First-principles data

Within DD-PBE0 + transition-state theory with r2SCAN prefactors, interstitial H in amorphous In-Ga-Zn oxide (In:Ga:Zn = 2:1:2) (mean over samples) (remark: a learned potential made the glass; the activation energy is too high, to judge by measurements) is found to have a diffusion activation energy of the defect (charge state +1, 100–400 °C) of 1.28 eV.
Within HSE06 + transition-state theory with r2SCAN prefactors, V_O defect in amorphous InGaZnO₄ generated with a cooling rate of 3 K/ps (168-atom sample no. 1) (remark: a learned potential made the glass; not checked against measurements; the highest saddle's energy is only estimated) is found to have a diffusion activation energy of the defect (charge state +2, 100–400 °C) of 1.59 eV and a log10 D0 (cm²/s), q = +2, 100–400 °C of -0.3.
Within HSE06 (relaxed in HSE06) + transition-state theory with r2SCAN prefactors, a-In-Zn-O (In:Zn = 1:3) containing an H_i defect (153-atom sample no. 6) (remark: a learned potential made the glass; the activation energy is too high, to judge by measurements) is found to have a diffusion activation energy of the defect (charge state +1, 100–400 °C) of 1.53 eV and a log10 D0 (cm²/s), q = +1, 100–400 °C of -1.3.
a-In-Ga-O (In:Ga = 3:1) containing an H_i defect (180-atom sample no. 2) was studied in r2SCAN + transition-state theory (remark: a learned potential made the glass; the activation energy is too high, to judge by measurements), where its diffusion activation energy of the defect (charge state +1, 100–400 °C) equals 1.19 eV and its log10 D0 (cm²/s), q = +1, 100–400 °C equals -3.0.
H at an interstitial site in amorphous In-Ga-Zn oxide (In:Ga:Zn = 1:4:1 at. ratio) (174-atom sample no. 3) was studied in r2SCAN + transition-state theory (remark: a learned potential made the glass; the activation energy is too high, to judge by measurements), where its diffusion activation energy of the defect (charge state +1, 100–400 °C) equals 1.33 eV and its log10 D0 (cm²/s), q = +1, 100–400 °C equals -1.7.
H at an interstitial site in amorphous In-Ga-Zn oxide (In:Ga:Zn = 10:1:1 at. ratio) (177-atom sample no. 3) was studied in HSE06 (relaxed in HSE06) + transition-state theory with r2SCAN prefactors (remark: a learned potential made the glass; the activation energy is too high, to judge by measurements), where its diffusion activation energy of the defect (charge state +1, 100–400 °C) equals 1.25 eV and its log10 D0 (cm²/s), q = +1, 100–400 °C equals -1.1.
Within HSE06 (relaxed in HSE06) + transition-state theory with r2SCAN prefactors, O vacancy in amorphous In–Ga–Zn–O with a cation ratio In:Ga:Zn of 3:2:1 (174-atom sample no. 8) (remark: a learned potential made the glass; not checked against measurements) is found to have a diffusion activation energy of the defect (charge state +2, 100–400 °C) of 1.40 eV and a log10 D0 (cm²/s), q = +2, 100–400 °C of -1.7.
V_O in amorphous Ga-Zn-O (Ga:Zn = 1:1 at. ratio) (162-atom sample no. 3) was studied in HSE06 + transition-state theory with r2SCAN prefactors (remark: a learned potential made the glass; not checked against measurements), where its diffusion activation energy of the defect (charge state +2, 100–400 °C) equals 1.59 eV and its log10 D0 (cm²/s), q = +2, 100–400 °C equals 0.2.
Within HISS + transition-state theory with r2SCAN prefactors, H at an interstitial site in amorphous In-Ga-Zn oxide (In:Ga:Zn = 1:3:6 at. ratio) (mean over samples) (remark: a learned potential made the glass; the activation energy is too high, to judge by measurements) is found to have a diffusion activation energy of the defect (charge state +1, 100–400 °C) of 1.26 eV.
Within HSE06 (relaxed in HSE06) + transition-state theory with r2SCAN prefactors, O vacancy in amorphous In–Ga–Zn–O with a cation ratio In:Ga:Zn of 4:1:1 (174-atom sample no. 2) (remark: a learned potential made the glass; not checked against measurements; the highest saddle's energy is only estimated; corrected for the glass's own relaxation) is found to have a diffusion activation energy of the defect (charge state +2, 100–400 °C) of 1.50 eV and a log10 D0 (cm²/s), q = +2, 100–400 °C of -1.5.
V_O in amorphous In-Ga-O (In:Ga = 1:1 at. ratio) (180-atom sample no. 6) was studied in HSE06 + transition-state theory with r2SCAN prefactors (remark: a learned potential made the glass; not checked against measurements), where its diffusion activation energy of the defect (charge state +2, 100–400 °C) equals 1.44 eV and its log10 D0 (cm²/s), q = +2, 100–400 °C equals -0.1.
V_O in amorphous In-Zn-O (In:Zn = 2:1 at. ratio) (168-atom sample no. 7) was studied in HSE06 (relaxed in HSE06) + transition-state theory with r2SCAN prefactors (remark: a learned potential made the glass; not checked against measurements; corrected for the glass's own relaxation), where its diffusion activation energy of the defect (charge state +2, 100–400 °C) equals 1.24 eV and its log10 D0 (cm²/s), q = +2, 100–400 °C equals -1.5.
Within HISS + transition-state theory with r2SCAN prefactors, interstitial H in amorphous Ga-Zn oxide (Ga:Zn = 5:1) (174-atom sample no. 2) (remark: a learned potential made the glass; the activation energy is too high, to judge by measurements) is found to have a diffusion activation energy of the defect (charge state +1, 100–400 °C) of 0.98 eV and a log10 D0 (cm²/s), q = +1, 100–400 °C of -2.1.
H at an interstitial site in amorphous In-Ga-Zn oxide (In:Ga:Zn = 2:3:1 at. ratio) (174-atom sample no. 7) was studied in DD-PBE0 + transition-state theory with r2SCAN prefactors (remark: a learned potential made the glass; the activation energy is too high, to judge by measurements), where its diffusion activation energy of the defect (charge state +1, 100–400 °C) equals 1.35 eV and its log10 D0 (cm²/s), q = +1, 100–400 °C equals -1.6.
Within r2SCAN + transition-state theory, H at an interstitial site in amorphous In-Ga-Zn oxide (In:Ga:Zn = 2:1:3 at. ratio) (162-atom sample no. 7) (remark: a learned potential made the glass; the activation energy is too high, to judge by measurements) is found to have a diffusion activation energy of the defect (charge state +1, 100–400 °C) of 1.20 eV and a log10 D0 (cm²/s), q = +1, 100–400 °C of -1.5.
interstitial H in amorphous Ga-Zn oxide (Ga:Zn = 1:2) (156-atom sample no. 1) was studied in DD-PBE0 + transition-state theory with r2SCAN prefactors (remark: a learned potential made the glass; the activation energy is too high, to judge by measurements), where its diffusion activation energy of the defect (charge state +1, 100–400 °C) equals 1.19 eV and its log10 D0 (cm²/s), q = +1, 100–400 °C equals -2.1.